- Ni2LiSi (space group Fm-3m), (110)-oriented surface, 9.7 Å slab: optB86b-vdW workfunction 4.14 eV
- half-Heusler PdMgSb, (110)-oriented surface, 6.6 Å slab: vdW-DF2 workfunction 4.26 eV